{"formula": "bare Cu(111) slab", "case": "surface Cu atom (bonded to 9 Cu, and to O of the adsorbate; 0.1 Å above the adsorbate-free surface's top heavy atom) beside intact adsorbed MeSO3H, surface coverage 1.14 nm⁻²", "xc": "PBEsol ΔSCF on r2SCAN+rVV10 geometries", "remark": "its lab check passed, but had no case like this", "Cu 2p3/2 BE (vs. E_F, one-point calibration to experiment) [eV]": 932.42, "Cu 2p3/2 CLS relative to the substrate component [eV]": -0.39}